First-principles data

ωB97M-V/SMD//B3LYP-D4 predicts that aqueous-phase Si–N bond breaking by H3PO4 in silicon nitride modeled by the Si(OH)3-NHSiH3 cluster (extra explicit waters: 2, etchant: 1 M, mechanism: associative) (remark: this method missed its lab check; the change with temperature is unreliable; ωB97M-V's Si-N barriers are far below those from measured etch rates) has a Gibbs energy of activation at 80 °C taken as the largest increase from the reactants or any preceding minimum of 47.9 kJ/mol, a common logarithm of the transition-state theory (TST) rate per bond per second in 1 molar etchant at 80 °C of 5.8, a Gibbs energy of activation at 160 °C taken as the largest increase from the reactants or any preceding minimum of 64.3 kJ/mol and a common logarithm of the transition-state theory (TST) rate per bond per second in 1 molar etchant at 160 °C of 5.2.

ωB97M-V/SMD//B3LYP-D4 gives the aqueous cleavage of the Zr-O bond of Zr(OH)F2-OZr(OH)3 (a cluster model of ZrO2) by F⁻ (3 further explicit waters, etchant at 1 mol/L, a path on which the metal first binds the new group) (remark: this method missed its lab check; the change with temperature is unreliable; the metal has fewer neighbors than in many solids, so may react far more easily than its film; the metal may hold too few waters; ωB97M-V's barriers on metals are below measured ones; forms with a further bridge, which can be much lower, were left out) a Gibbs energy of activation at 80 °C taken as the largest increase from the reactants or any preceding minimum of 64.6 kJ/mol and a common logarithm of the transition-state theory (TST) rate per bond per second in 1 molar etchant at 80 °C of 3.3.